compound & space group & system & functional & result \\
\hline
NbTiY2Ge2 & No. 115 & - & PET-OMat-S (machine-learned potential) & elastic stiffness c44 51.72 GPa; Voigt-Reuss-Hill Poisson ratio ν_VRH 0.285; polycrystalline P-wave velocity 4.881 km/s; polycrystalline shear wave velocity 2.678 km/s; Debye temperature derived from elastic moduli 321.1 K \\
InAg6 & No. 12 & - & DFT-r2SCAN & average volume per atom 18 Å³/atom \\
AlGaCu4TiSc & No. 123 & - & HISS & theoretical E_gap 0.0 eV \\
TiCrSi3C5 & No. 156 & +1% biaxial strain in the (0001) plane, other dimensions held & DFT-r2SCAN & theoretical E_gap 0.4 eV \\